r2SCAN on r2SCAN+rVV10 geometries predicts that an F atom (bonded to C) of intact adsorbed CF on TiSi₂(001) (Strukturbericht C54, clean surface) (surface concentration Γ = 0.64 nm⁻²) (remark: the thin slab distorts; the surface is metastable, as it has a lower form; at best metastable, as a reacted form is lower) has a Q_Bader of F (ground state) of -0.66 e, a q_Bader(F) with the core hole (hole charge included) of 0.00 e and an increase in the adsorbate's Bader electron population with the core hole (an overestimate of the charge transfer) of 0.66.

r²SCAN gives F trapped at a vacancy of Nb in Nb4N3 [I4/mmm] (the lowest of the inequivalent Nb sites, F next to 5 Nb and 12 N) a q_Bader(F) of -0.84 e and a F Bader volume of 11.0 Å^3.

r²SCAN predicts that the F–Al complex (F(O)–Al(Hf)) in ordered Hf₀.₅Zr₀.₅O₂ [Pc] (polar orthorhombic phase, Hf and Zr in alternate (001) planes, charge -2, on the O site with 2 Hf at 2.04 to 2.13 Å and 1 Zr at 2.17 Å, atom: F with 1 Al at 1.92 Å, 1 Hf at 2.37 Å and 1 Zr at 2.63 Å, part of the defect) has a QTAIM atomic charge of F in the ground state of -0.87 e.

r²SCAN predicts that the F–Ti complex (Fᵢ–Ti(Si)) in 4H-carborundum (4H polytype, charge -1, on the Si site with 4 C at 1.89 to 1.90 Å, atom: F with 2 Si at 1.88 Å, 1 Ti at 1.92 Å and 6 C at 2.26 to 2.34 Å, part of the defect) has a QTAIM atomic charge of F in the ground state of -0.90 e.

r2SCAN on r2SCAN+rVV10 geometries gives an F atom (bonded to Si of the surface) of reacted TaF5 (split into F4Ta (on Si) and F (on Si)) on clean (010) face of orthorhombic NiSi (Pnma, shortest axis b) (surface concentration Γ = 0.89 nm⁻²) (remark: the thin slab distorts; the surface is metastable, as it has a lower form; other products may be lower) a Q_Bader of F (ground state) of -0.87 e, a q_Bader(F) with the core hole (hole charge included) of -0.09 e and an increase in the adsorbate's Bader electron population with the core hole (an overestimate of the charge transfer) of 0.36.

r2SCAN on r2SCAN+rVV10 geometries predicts that an F atom (in C5HF6O2; bonded to C; one of 6 alike) of reacted hexafluoroacetylacetone (enol) (split into C5HF6O2 (on In) and H (on O)) on hydroxylated bixbyite In2O3(111), with 3.4 bridging OH per nm² (coverage 0.56 per nm²) (remark: other products may be lower) has a Q_Bader of F (ground state) of -0.68 e, a q_Bader(F) with the core hole (hole charge included) of 0.06 e, an increase in the adsorbate's Bader electron population with the core hole (an overestimate of the charge transfer) of 0.11 and a difference between the highest and lowest initial-state F 1s shifts of like atoms of 0.54 eV.

r²SCAN gives a single F atom inserted into amorphous Ta₅₀N₃₂O₁₈ (in one cell, at the most stable site, with nearby atoms Ta 2.09, Ta 2.12, Ta 2.23, O 2.40 Å away) (remark: a learned potential made the glass) a Bader atomic charge q(F) of -0.76 e, an approximate partial volume of F of 4.2 Å^3 and a maximum atomic displacement in the host (occurring for O) of 0.12 Å.

r2SCAN on r2SCAN+rVV10 geometries gives an F atom (bonded to Si; F-Si 1.59 Å; one of 2 alike) of intact adsorbed SiF4 on hydroxylated monoclinic HfO2(001), with 7.6 bridging OH per nm² (coverage 0.95 per nm²) a Q_Bader of F (ground state) of -0.83 e, a q_Bader(F) with the core hole (hole charge included) of 0.00 e, an increase in the adsorbate's Bader electron population with the core hole (an overestimate of the charge transfer) of 0.13 and a difference between the highest and lowest initial-state F 1s shifts of like atoms of 0.31 eV.